Computed values

AgCdInSe3 (space group Cm), (010) surface, 10.7 Å film
functional: hybrid DFT (HSE06)
ionization potential: 6.09 eV

trigonal TiMoTe4 (space group P-3m1), I-for-Te substitution (site 1 of 4), on 1 of 24 sublattice sites
functional: r2SCAN+rVV10
energy of substitution: -0.59 eV

La3Bi2Se, (10-10) film, thickness ≈ 12 Å, indices referred to the ordered cell, Sb substituted for the outermost Bi
functional: optPBE-vdW
work function: 3.47 eV

triclinic Pd5Bi2 (space group P-1), neutral Pd vacancy defect (site 3 of 4), in the bismuth-rich limit, using a cell of 28 atoms
functional: PET-MAD-S 1.6 (machine-learned potential)
defect formation enthalpy ΔHf: 0.05 eV

Ti5MoZn4 (space group P4/mmm), (110) surface, 6.7 Å film
functional: hybrid DFT (HSE06)
remark: doubtful: it includes the strain energy of another functional's geometry
specific surface energy: 2.10 J/m2

orthorhombic MgYAl4 (100) (space group Immm), 8.9 Å thick film
functional: hybrid DFT (HSE06)
work function: 4.11 eV

tetragonal Hf6MoAl (100) (space group I4/mmm), 11.3 Å thick film
functional: r2SCAN+rVV10+SOC
work function: 4.19 eV

zincblende MgSe
functional: GW (G0W0 from r2SCAN)
calculated maximum gap around the Fermi energy: 4.208 eV
calculated gap between the highest occupied and lowest unoccupied levels: 4.208 eV
experiment: band gap 4.05 eV (zinc blende, 300 K)

Au3Sb2 (space group P-3m1)
functional: DFT-PBEsol
cell length a: 3.805 Å
cell parameter along the c axis: 8.774 Å
mass per unit volume: 12.59 g/cm^3
average nearest-neighbor distance ⟨dNN⟩: 2.798 Å
shortest nearest-neighbor distance: 2.785 Å

hexagonal Zr6MnIn2 (space group P-62m), neutral Zr vacancy defect (14-fold site), 27 atoms per supercell
functional: hybrid DFT (HSE06)
average DOS within approximately ±0.4 eV of the Fermi level: 0.728 states/eV per atom

tetragonal Zr2TiSn (space group P4/mmm)
functional: HISS
average DOS within approximately ±0.4 eV of the Fermi level: 0.818 states/eV per atom

AuAg3 (space group Cmcm), (001) surface, 7.1 Å film
functional: DFT-PBEsol
remark: doubtful: the k-mesh, or the interpolation on it, may be too coarse
average DOS within approximately ±0.2 eV of the Fermi level: 0.537 states/eV per atom

orthorhombic CuZn3Ga (010) (space group Cmcm), 11.5 Å thick film
functional: HISS
calculated energy gap: 0.00 eV

trigonal Ga5AlP2As4 (space group P3m1), Ge-for-P substitution (site 2 of 2), on 1 of 8 sublattice sites
functional: DFT (LDA)
remark: doubtful
total spin magnetic moment of the cell: 0.000 Bohr magnetons
highest spin moment of any atom: 0.000 Bohr magnetons

tetragonal NiAu2Zn (space group P4/mmm)
functional: DFT-PBEsol
remark: doubtful
average DOS within approximately ±0.4 eV of the Fermi level: 0.430 states/eV per atom

monoclinic Al2TeSSe (space group Cc)
functional: mBEEF
me*: 0.63 m₀

Ba2Pd6CuP (space group R-3m), (10-10) surface, 7.8 Å film
functional: DFT-PBEsol
work function: 3.72 eV

hexagonal Sr3MnN3 (space group P63/m)
functional: hybrid DFT (HSE06)
highest spin moment of any atom: 1.702 Bohr magnetons

monoclinic CsRb3Ag2PAs (space group Pm)
functional: DFT (r2SCAN)
average volume per atom: 33.3 A^3/atom

SrMgAu2Ge2 (space group P-3m1), (11-20) surface, 6.6 Å film
functional: TM
work function: 3.55 eV

rhombohedral BaCa2Mg2In2 (space group R-3m)
functional: DFT-PBEsol
average volume per atom: 31.8 A^3/atom

orthorhombic Y5Ga2Sn (space group Fmmm), In-for-Sn substitution, on 1 of 4 sublattice sites
functional: PET-MAD-S 1.6 (machine-learned potential)
energy of substitution: 0.75 eV

orthorhombic Pt5Al3 (space group Pbam), Ni-for-Pt substitution (next to 5 Al and 7 Pt), on 1 of 20 sublattice sites
functional: DFT (r2SCAN)
average DOS within approximately ±0.4 eV of the Fermi level: 0.288 states/eV per atom

Cd2Hg3Te5 (space group Cm), neutral Cd vacancy, 30-atom cell, from the pure elements
functional: DFT-PBEsol
remark: doubtful
defect formation enthalpy ΔHf: 1.99 eV